Simulation summary

Calculations on He trapped at a vacancy of Mo in Mo3Al in Pm-3n (He adjacent to 10 Mo and 4 Al) with r²SCAN yield a vibrational energy ħω of He in the fixed host (lowest of three modes) of 33 meV, a vibrational energy ħω of He in the fixed host (middle of three modes) of 62 meV and a vibrational energy ħω of He in the fixed host (highest of three modes) of 62 meV.

Calculations on He at an interstitial site in Co in P63/mmc (FM, lowest-energy site, He coordinated by 3 Co) with RPBE yield a vibrational energy ħω of He in the fixed host (lowest of three modes) of 45 meV, a vibrational energy ħω of He in the fixed host (middle of three modes) of 67 meV and a vibrational energy ħω of He in the fixed host (highest of three modes) of 67 meV.